Calculated properties

* product complex of the gas-phase ligand exchange Ni(acac)2 + AlH3 → NiH(acac) + AlH2(acac), triplet; acac: acetylacetonate: PBE0-D3(BJ)//ωB97X-D3(BJ) (remark: not checked against measurements; a ground state's spin is unsure) enthalpy at 298 K relative to the separated reactants -177.4 kJ/mol
* the product complex of the gas-phase reaction Hf(CH3O)(MeCp)2(CH3) + C6H5OH → Hf(OC6H5)(MeCp)2(CH3) + CH3OH, singlet; second reactant: a molecular model of a phenolic hydroxyl; surface modeled: an oxidised carbon mask, or a resist: ωB97M-V//ωB97X-D3(BJ) (remark: not checked against measurements) enthalpy at 298 K relative to the separated reactants -47.1 kJ/mol
* intermediate complex in the ligand exchange Ta(CH3O)5 + BH3 → TaH(CH3O)4 + BH2OCH3 in the gas phase, in the singlet state, with the new bonds and those yet to be cleaved: ωB97M-V//ωB97X-D3(BJ) (remark: not checked against measurements) enthalpy at 298 K relative to the separated reactants -139.1 kJ/mol
* encounter complex in the gas-phase protolytic reaction of MoCl5 with HCOOH yielding Mo(HCOO)Cl4 and HCl, in the doublet electronic state: PBE0-D3(BJ)//ωB97X-D3(BJ) (remark: not checked against measurements) enthalpy at 298 K relative to the separated reactants -69.9 kJ/mol
* intermediate complex in the ligand exchange Ti(CH3)Cl3 + AlH3 → TiHCl3 + AlH2(CH3) in the gas phase, in the singlet state, with the new bonds and those yet to be cleaved: ωB97M-V//ωB97X-D3(BJ) (remark: not checked against measurements) enthalpy at 298 K relative to the separated reactants -37.2 kJ/mol
* intermediate structure along the reaction coordinate for gas-phase BH3 addition to MoOF4 yielding MoH(BH2O)F4, in the singlet state, with the new bonds and those yet to be cleaved: ωB97M-V//ωB97X-D3(BJ) (remark: not checked against measurements) enthalpy at 298 K relative to the separated reactants -13.8 kJ/mol
* the reactant complex of the gas-phase reaction Ru(C2H5)Cp(CO)2 + Si(OH)(NH2)3 → Ru(OSi(NH2)3)(C2H5)(CO)2 + CpH, singlet; second reactant: a molecular model of a silanol on nitride; surface modeled: silicon nitride: PBE0-D3(BJ)//ωB97X-D3(BJ) (remark: not checked against measurements) enthalpy at 298 K relative to the separated reactants -26.1 kJ/mol
* prereaction complex for the ligand exchange IrCl(CO)3(g) + BH3(g) → IrH(CO)3(g) + BH2Cl(g), S = 0: PBE0-D3(BJ)//ωB97X-D3(BJ) (remark: not checked against measurements) enthalpy at 298 K relative to the separated reactants -43.5 kJ/mol
* an intermediate of the gas-phase insertion MoO2Br2 + SiH2 → MoO2(SiH2Br)Br, singlet, with both the old and the new bonds: PBE0-D3(BJ)//ωB97X-D3(BJ) (remark: not checked against measurements) enthalpy at 298 K relative to the separated reactants -202.1 kJ/mol
* product complex of the gas-phase silylation Al(CH3CH(CH3)O)(CH3)2 + Si2H6 → Al(SiH3)(CH3)2 + SiH3OCH(CH3)2, S = 0: PBE0-D3(BJ)//ωB97X-D3(BJ) (remark: not checked against measurements) enthalpy at 298 K relative to the separated reactants -31.5 kJ/mol
* MoHBr3···Al(CH3)2Br product complex formed by gas-phase ligand exchange between MoBr4 and AlH(CH3)2, triplet spin state: PBE0-D3(BJ)//ωB97X-D3(BJ) (remark: not checked against measurements) enthalpy at 298 K relative to the separated reactants -133.3 kJ/mol
* reactant complex of the gas-phase oxidative addition Ru(cymene) + SiH2Cl2 → Ru(SiH2Cl)(cymene)Cl, triplet; cymene: p-cymene: PW6B95-D3(BJ)//ωB97X-D3(BJ) (ωB97X-V for some structures) (remark: not checked against measurements) enthalpy at 298 K relative to the separated reactants -21.5 kJ/mol
* encounter complex in the gas-phase protolytic reaction of CuCl with HI yielding CuI and HCl, S = 0: PBE0-D3(BJ)//ωB97X-D3(BJ) (remark: not checked against measurements) enthalpy at 298 K relative to the separated reactants -96.9 kJ/mol
* the product complex of the gas-phase reaction MoOCl4 + Si(OCH3)(OSiH3)3 → MoO(OSi(OSiH3)3)Cl3 + CH3Cl, singlet; second reactant: a molecular model of a methoxy group; surface modeled: silica: r²SCAN-D4//ωB97X-D3(BJ) (remark: not checked against measurements) enthalpy at 298 K relative to the separated reactants -75.6 kJ/mol
* RuHCl3···BH2Cl product complex formed by gas-phase ligand exchange between RuCl4 and BH3, S = 0: PW6B95-D3(BJ)//ωB97X-D3(BJ) (remark: not checked against measurements; a ground state's spin is unsure) enthalpy at 298 K relative to the separated reactants -118.4 kJ/mol
* the reactant complex of the gas-phase oxidative addition CuCl + CH3OH → CuH(CH3O)Cl, singlet: r²SCAN-D4//ωB97X-D3(BJ) (remark: not checked against measurements) enthalpy at 298 K relative to the separated reactants -133.7 kJ/mol